BaCaZnTe₃ (Cmcm); DD-PBE0; calculated band gap: 2.25 eV